compound  symmetry  system  functional  remark  average defect scattering rate of 0.5 THz phonons from the force-constant difference alone [ns⁻¹]  average defect scattering rate of 1 THz phonons from the force-constant difference alone [ns⁻¹]  average defect scattering rate of 1.5 THz phonons from the force-constant difference alone [ns⁻¹]  average defect scattering rate of 2 THz phonons from the force-constant difference alone [ns⁻¹]  average defect scattering rate of 3 THz phonons from the force-constant difference alone [ns⁻¹]  average defect scattering rate of 4 THz phonons from the force-constant difference alone [ns⁻¹]
rhombohedral GaInZnO$_4$  No. 160  P dopant on an O site (PO), ordered crystal model, O site in a 3 Ga/1 Zn coordination shell, defect charge q = -1, N$_{def}$ = 1×10^20 cm^-3, phonon-electron scattering omitted  HSE06 (partly with r²SCAN force constants) + T-matrix and Boltzmann transport  the same calculation in r2SCAN missed its lab check on dopants that give free carriers; the defect's scattering is probably a little low; the real, disordered material conducts heat much less well  0.13  3.5  68  180  76  80